Computed values

HBr-covered Si(111)-(2×2) adatom–rest-atom reconstruction (3.9 HBr per nm², starting from the bare surface), removal of one surface atom as SiHBr(g), simulation cell with a 1.53 nm² cross-section parallel to the surface
functional: r2SCAN+rVV10
remark: not checked against measurements; a rebuilt layer, which a real surface needn't reach; an upper bound
minimum removal energy over the sites sampled, any ligands coming from the surface: 4.57 eV

F-substituted TiO2-terminated tetragonal SrTiO3(001), initially bare, with 5.0 O per nm² each swapped for 2 F, removal of one surface atom as TiF4(g), simulation cell with a 1.21 nm² cross-section parallel to the surface
functional: rev-vdW-DF2//r2SCAN+rVV10
remark: not checked against measurements; a rebuilt layer, which a real surface needn't reach; an upper bound; the slab may be too thin
minimum removal energy over the sites sampled, any ligands coming from the surface: 5.58 eV

4H polytype SiC(11-20), adsorbed F coverage 18.6 nm⁻² on the initially clean surface, removal of one surface atom as CF4(g), simulation cell with a 1.07 nm² cross-section parallel to the surface
functional: HSE06//r2SCAN+rVV10
remark: not checked against measurements; a rebuilt layer, which a real surface needn't reach; an upper bound
minimum removal energy over the sites sampled, any ligands coming from the surface: 5.84 eV

niobium (110) surface, bare before adsorption, with 4.3 × 10¹⁴ Br atoms/cm² adsorbed, removal of one surface atom as Nb(g), simulation cell with a 0.92 nm² cross-section parallel to the surface
functional: rev-vdW-DF2//r2SCAN+rVV10
remark: not checked against measurements; an upper bound
minimum removal energy over the sites sampled, any ligands coming from the surface: 8.56 eV

Ge(110) with top-site H termination (one H per top Ge atom) and 4.4 Br per nm² substituted for H, removal of one surface atom as GeBr4(g), simulation cell with a 1.36 nm² cross-section parallel to the surface
functional: HSE06//r2SCAN+rVV10
remark: not checked against measurements; an upper bound
minimum removal energy over the sites sampled, any ligands coming from the surface: 4.86 eV

GaN(0001) surface precovered with 3/4 ML NH2 and 1/4 ML NH3 atop Ga, with 3.8 HCl per nm² then adsorbed, removal of one surface atom as GaCl3(g), simulation cell with a 1.05 nm² cross-section parallel to the surface
functional: r2SCAN+rVV10
remark: not checked against measurements; a rebuilt layer, which a real surface needn't reach; an upper bound; the polar slab has an unscreened field
minimum removal energy over the sites sampled, any ligands coming from the surface: 3.93 eV

iridium (100) surface, bare before adsorption, with 6.8 × 10¹⁴ F atoms/cm² adsorbed, removal of one surface atom as IrF4(g), simulation cell with a 1.18 nm² cross-section parallel to the surface
functional: RPBE//r2SCAN+rVV10
remark: not checked against measurements; an upper bound
minimum removal energy over the sites sampled, any ligands coming from the surface: 3.31 eV

rearranged form of bare C54-TiSi2(001), after adsorbing 15.3 F per nm², removal of one surface atom as Ti(g), simulation cell with a 1.57 nm² cross-section parallel to the surface
functional: rev-vdW-DF2//r2SCAN+rVV10
remark: not checked against measurements; a rebuilt layer, which a real surface needn't reach; an upper bound
minimum removal energy over the sites sampled, any ligands coming from the surface: 7.90 eV

rhodium (111) surface, bare before adsorption, with 8.0 × 10¹⁴ I atoms/cm² adsorbed, removal of one surface atom as RhI3(g), simulation cell with a 0.75 nm² cross-section parallel to the surface
functional: RPBE//r2SCAN+rVV10
remark: not checked against measurements; an upper bound; r2SCAN+rVV10's magnetism here may be an artefact
minimum removal energy over the sites sampled, any ligands coming from the surface: 1.27 eV

diamond(100)-(2×1), with one H on each dimer atom, after replacing 7.9 H per nm² by Br, removal of one surface atom as CBr4(g), simulation cell with a 1.01 nm² cross-section parallel to the surface
functional: rev-vdW-DF2//r2SCAN+rVV10
remark: not checked against measurements; an upper bound
minimum removal energy over the sites sampled, any ligands coming from the surface: 8.88 eV

initially bare InP(110), after adsorbing 8.2 HCl per nm², removal of one surface atom as InCl(g), 1.47 nm² cell
functional: HSE06//r2SCAN+rVV10
remark: not checked against measurements; a rebuilt layer, which a real surface needn't reach; an upper bound
minimum removal energy over the sites sampled, any ligands coming from the surface: 2.76 eV